- Ruddlesden–Popper Nd2Ti2O5S2: BSE on r2SCAN O K-edge linear dichroism 0.467 Mb, E_CBM − E_peak for the first O K-edge XANES peak (BSE) 0.4 eV
- Ce(AsO4)F [Pnma]: BSE on r2SCAN O K-edge linear dichroism 2.10 Mb, E_CBM − E_peak for the first O K-edge XANES peak (BSE) 1.3 eV
- Y2O2(O2) [No. 12]: BSE on r2SCAN O K-edge linear dichroism 1.59 Mb, E_CBM − E_peak for the first O K-edge XANES peak (BSE) 0.9 eV
- potassium aurate [No. 47]: BSE on r2SCAN O K-edge linear dichroism 5.39 Mb, E_CBM − E_peak for the first O K-edge XANES peak (BSE) 1.9 eV
- 2H delafossite YCuO2: BSE on r2SCAN O K-edge linear dichroism 2.48 Mb, E_CBM − E_peak for the first O K-edge XANES peak (BSE) 1.0 eV
- lithium gold oxide (Li3AuO3) [No. 136]: BSE on r2SCAN O K-edge linear dichroism 3.35 Mb, E_CBM − E_peak for the first O K-edge XANES peak (BSE) 2.5 eV
- holmium oxide [No. 206]: BSE on r2SCAN O K-edge linear dichroism 0.00 Mb, E_CBM − E_peak for the first O K-edge XANES peak (BSE) 0.1 eV
- Na2NiO2 [Cmc21]: BSE on r2SCAN O K-edge linear dichroism 2.72 Mb, E_CBM − E_peak for the first O K-edge XANES peak (BSE) 2.1 eV
- rhombohedral perovskite barium cerate: BSE on r2SCAN O K-edge linear dichroism 0.377 Mb, E_CBM − E_peak for the first O K-edge XANES peak (BSE) 0.9 eV
- CaY2Ge4O12 [No. 67]: BSE on r2SCAN O K-edge linear dichroism 2.18 Mb, E_CBM − E_peak for the first O K-edge XANES peak (BSE) 1.4 eV
- SrHfGeO5 [No. 15]: BSE on r2SCAN O K-edge linear dichroism 2.45 Mb, E_CBM − E_peak for the first O K-edge XANES peak (BSE) 1.4 eV
- Hg2PO3F [Ibam]: BSE on r2SCAN O K-edge linear dichroism 2.07 Mb, E_CBM − E_peak for the first O K-edge XANES peak (BSE) 0.2 eV
- cerium thorium oxide (Ce3Th4O14) [No. 12]: BSE on r2SCAN O K-edge linear dichroism 0.264 Mb, E_CBM − E_peak for the first O K-edge XANES peak (BSE) 1.0 eV
- holmium gallium oxide (HoGaO3) [No. 62]: BSE on r2SCAN O K-edge linear dichroism 1.77 Mb, E_CBM − E_peak for the first O K-edge XANES peak (BSE) -0.9 eV
- Ba3Bi2TeO9 [No. 165]: BSE on r2SCAN O K-edge linear dichroism 0.40 Mb, E_CBM − E_peak for the first O K-edge XANES peak (BSE) 1.1 eV
- β-TaON [P21/c]: BSE on r2SCAN O K-edge linear dichroism 1.13 Mb, E_CBM − E_peak for the first O K-edge XANES peak (BSE) 0.0 eV
- ilmenite-type CuVO3 [No. 148]: BSE on r2SCAN O K-edge linear dichroism 1.29 Mb, E_CBM − E_peak for the first O K-edge XANES peak (BSE) 0.5 eV
- lithium tantalum oxide (LiTaO2) [No. 194]: BSE on r2SCAN O K-edge linear dichroism 1.28 Mb, E_CBM − E_peak for the first O K-edge XANES peak (BSE) 0.6 eV
- Ba3Bi2O6 [I4/mmm]: BSE on r2SCAN O K-edge linear dichroism 1.19 Mb, E_CBM − E_peak for the first O K-edge XANES peak (BSE) -0.7 eV
- calcite-type aluminum orthoborate: BSE on r2SCAN O K-edge linear dichroism 2.73 Mb, E_CBM − E_peak for the first O K-edge XANES peak (BSE) 2.7 eV
- barium cadmium oxide (BaCdO2) [No. 62]: BSE on r2SCAN O K-edge linear dichroism 1.93 Mb, E_CBM − E_peak for the first O K-edge XANES peak (BSE) -0.9 eV
- RbNbB2O6 [Pmn21]: BSE on r2SCAN O K-edge linear dichroism 1.42 Mb, E_CBM − E_peak for the first O K-edge XANES peak (BSE) 1.8 eV
- DyTiSbO6 [No. 149]: BSE on r2SCAN O K-edge linear dichroism 0.418 Mb, E_CBM − E_peak for the first O K-edge XANES peak (BSE) 1.6 eV
- hexagonal InGaO3 [P63/mmc]: BSE on r2SCAN O K-edge linear dichroism 0.90 Mb, E_CBM − E_peak for the first O K-edge XANES peak (BSE) -2.6 eV